| Formula | Symmetry | System | Theory | Result |
|---|---|---|---|---|
| LaLi₂AlO₄ | C2/m, monoclinic | under 10 GPa | GGA-PBEsol | directionally averaged hole effective mass (harmonic mean) 1.318 m₀ |
| B₂NP | Amm2, orthorhombic | under 3 GPa | r2SCAN+D3(BJ) | conduction-band effective mass 0.39 m₀ |